{"formula": "C14H13NO", "sg": "Pc, no. 7", "xc": "r²SCAN+rVV10", "n(N 2p) per atom summed over filled states": 4.1, "occupied N 2p band centre relative to the VBM [eV]": -6.31}
{"formula": "TiPd6Hg", "sg": "P4/mmm", "xc": "r2SCAN meta-GGA", "n(Ti 3d) per atom summed over filled states": 2.6, "occupied Ti 3d band center relative to the Fermi level [eV]": -2.48, "n(Pd 4d) per atom summed over filled states": 9.4, "occupied Pd 4d band center relative to the Fermi level [eV]": -2.64, "n(Hg 5d) per atom summed over filled states": 9.9, "occupied Hg 5d band center relative to the Fermi level [eV]": -7.36}